{"formula": "(102)-oriented LiTi2N3 surface", "sg": "Fddd, no. 70", "xc": "r2SCAN", "specific surface energy [J m-2]": 1.39}
{"formula": "(10-2)-oriented beta-V2O5 surface", "xc": "r2SCAN+U+rVV10", "specific surface energy [J m-2]": 0.47}
{"formula": "AgMg2AlS4", "sg": "I-4", "case": "(112) surface", "xc": "r2SCAN", "specific surface energy [J m-2]": 0.71}
{"formula": "Be2Co4Al2O11", "sg": "C2/c", "case": "(111) surface, no spin", "xc": "PBEsol", "specific surface energy [J m-2]": 1.82}